Simulation summary

cubic PtIn4 (Pm-3m) by PBEsol → bulk modulus B_0 64 GPa